Compound, Symmetry, Theory, Remark, Mixing enthalpy with respect to P4̄3m Ag₄SO and P4̄3m Cu₄SO [meV/atom]
Cu3AgSO, R3m, DFT-HSE06, doubtful: it includes the strain energy of another functional's geometry, -2.588